DFT results

At the HSE06-D3//r2SCAN+rVV10 level, MgCp2 adsorbed on bare Si(100), with buckled dimers (p(2×2)) (coverage 0.85 per nm², intact) (remark: the same calculation in r2SCAN+rVV10 missed its lab check; partly dissociated, with a bond stretched by over 18%) shows an E_ads (negative for stable adsorption) of -2.35 eV.
According to scalar-relativistic r2SCAN, an isolated pair of neutral Sr and Te atoms (lowest electronic state found, spin-unrestricted) has a ⟨S²⟩ value at R = 0.3 Å of 2.03, a ⟨S²⟩ value at R = 0.35 Å of 2.02, a ⟨S²⟩ value at R = 0.4 Å of 2.00, a ⟨S²⟩ value at R = 0.45 Å of 1.02, a ⟨S²⟩ value at R = 0.5 Å of 12.01 and a ⟨S²⟩ value at R = 0.6 Å of 2.01.